Simulation summary

crystal; system; functional; remark; initial-state O 1s binding-energy shift (relative to its element's mean in the defect-free film) [eV]; initial-state O 1s binding-energy shift (relative to the same atom without the defect) [eV]
amorphous phase of InGaZnO4 (270 K/ps quench); "O atom (bonded to 3 In and 1 Zn; 3.57 Å from the defect) at interstitial H (charge -1; as a hydroxyl; nearest metals Zn at 2.5 Å, In at 2.7 Å, Ga at 2.9 Å, In at 3.0 Å and In at 3.0 Å)"; r²SCAN; "not checked against measurements; a learned potential made the glass; it may ionize in a larger cell; metals trap two of the electrons, and in HSE06 such forms are almost never as stable as charge +1; without the cell's charged background, about 0.2 eV higher per unit of positive charge; with the core hole its sign may differ"; -0.36; -0.52